First-principles data

compound & symmetry & case & functional & remark & result \\
\hline
K1 Li1 O1 & Cmce, #64 & element: Li, temperature: 600, vacancies: 2 & PET-MAD, by classical dynamics & an upper limit & log₁₀ D*(Li) (value or upper bound, 600 K, 2% Li vacancies, uMLIP MD) -7.72 cm²/s; base-10 logarithm of the lithium ion conductivity (or its upper limit) at 600 K with 2% vacancies on the lithium sublattice from molecular dynamics using a universal machine-learning potential -2.90 S/cm \\
Li2 O4 S1 & I-42d, #122 & element: Li, temperature: 600, vacancies: 2 & PET-MAD, by classical dynamics & perhaps an upper limit & log₁₀ D*(Li) (value or upper bound, 600 K, 2% Li vacancies, uMLIP MD) -5.98 cm²/s \\